Compound; System; Functional; Remark; Cl 2p3/2 BE (vs. EF, one-point calibration to experiment) [eV]
pristine tungsten (110) substrate; "Cl atom (in Cl2Mo; bonded to Mo, and to W of the surface; one of 2 alike) of reacted MoCl5 (split into Cl2Mo (on W) and 3 × Cl (on W)), adsorption density 0.88 nm⁻²"; r²SCAN ΔSCF on r²SCAN+rVV10 geometries; "its lab check passed, but had no case like this; other products may be lower"; 198.93